Computed values

We ran r2SCAN+D3(BJ)-ATM on CuGe2P3 (No. 9) and found that its calculated minimum direct band gap is 0.668 eV. Experiment gives CuGe2P3 (E1, F-43m) an optical gap of 0.9 eV (powder, 300 K, diffuse reflection).

We ran HSE06+D3(BJ) on an isolated sheet of Pt4ZrS5Se5 (No. 8) (1 ML) and found that its calculated minimum direct band gap is 1.838 eV and its hole conductivity effective mass (directional harmonic mean) is 1.656 m0.

We ran HLE17 on SnZrS4 (No. 31) and found that its calculated minimum direct band gap is 0.828 eV.

We ran DFT-HSE06 on a (100)-oriented surface of CsCNSe (No. 62) (slab thickness = 8.1 Å) and found that its calculated minimum direct band gap is 4.719 eV.

We ran HSEsol on Au2ThK2Te4 (No. 12) and found that its calculated minimum direct band gap is 1.413 eV.

We ran DFT-r2SCAN on a (11-20)-oriented surface of BeNaSb (No. 194) (slab thickness = 4.1 Å) and found that its calculated minimum direct band gap is 1.983 eV.

When a (100)-oriented surface of Al2GaAs3 (No. 31) (slab thickness = 8.0 Å) is calculated with HISS, the calculated minimum direct band gap is 2.336 eV.

We ran DFT-HSE06 on In2AlAs3 (C2) and found that its calculated minimum direct band gap is 1.100 eV.